## 2H-AlN, substitutional Li impurity at the Al site neighboring a substitutional Si impurity at the Al site, charge 0, spin 1/2, about C1 symmetry, nucleus: N with 3 Al at 1.88 to 1.89 Å and 1 Li at 2.36 Å, with the most spin
DD-PBE0 on HSE06 geometries results
a_iso(¹⁴N): 21.7 MHz
¹⁴N anisotropic hyperfine constant b (A∥ = a + 2b): 34.7 MHz
C_Q(¹⁴N): 5.36 MHz
spin density integrated over the atom's Voronoi cell: 0.741 electrons